crystal & system & functional & remark & surface density of contacts between the film's O and the electrode's Cr [per nm²] & minimum O(film)–Cr(electrode) interatomic distance d$_{min}$ [Å] & mean contact distance d(O_film–Cr_electrode) [Å] & surface density of contacts between the film's Ba and the electrode's Cr [per nm²] & minimum Ba(film)–Cr(electrode) interatomic distance d$_{min}$ [Å] & mean contact distance d(Ba_film–Cr_electrode) [Å] \\
\hline
a shorted capacitor of tetragonal (P4mm) BaTiO3 (001) between Cr(001) electrodes & 16 cation planes thick, ending in TiO2 below and BaO above, bcc Cr strained to fit the film, abrupt single-domain model, polarized away from the top interface, reached by spontaneous reversal from the opposite polarity, at the interface that the polarization points away from & r2SCAN+rVV10 & not checked against measurements & 6.4 & 1.75 & 1.75 & 31.8 & 2.76 & 3.49 \\